| Crystal | Space group | Case | Method | Remark | Result |
|---|---|---|---|---|---|
| MnFeCo4 | P3m1 | - | r2SCAN meta-GGA | - | mean atomic volume 11.5 A^3/atom |
| KCoMn2O6 | P-31m | temperature: 300 | Boltzmann equation in the hybrid HSE06 | without scattering by spins | average lattice thermal conductivity at room temperature from the Boltzmann transport equation (HSE06) 25.88 W/(m K); smallest principal value of the HSE06 BTE lattice thermal conductivity tensor at room temperature 1.99 W/(m K); max-to-min anisotropy ratio of the phonon thermal conductivity at room temperature from HSE06 BTE calculations 19.05 |